Task: estimate the r²SCAN ΔSCF on r²SCAN+rVV10 geometries result for a surface O atom (bonded to 3 Hf, and to O of the adsorbate; 3.1 Å below the adsorbate-free surface's top heavy atom) beside adsorbed atomic O on fluorinated ($\bar{1}$11) face of monoclinic-phase HfO$_2$ carrying 18.3 fluorine atoms per square nanometer (coverage 0.76 × 10¹⁴ cm⁻²) (remark: its lab check passed, but had no case like this; the surface is metastable, as it has a lower form; a bond of the surface opens; less sure, as electrons probably drifted into a level that the hole pulls down).
Answer: E$_B$(O 1s) (adsorbate-free surface E$_{vac}$ = 0, calibrated to one experimental line) 540.72 eV, XPS chemical shift of O 1s from the substrate component 2.88 eV and final-state contribution to the O 1s core-level shift relative to the substrate peak 0.09 eV